{"formula": "Ba4TiIr3O12", "sg": "R-3m", "xc": "r²SCAN", "bulk modulus B0 [GPa]": 141}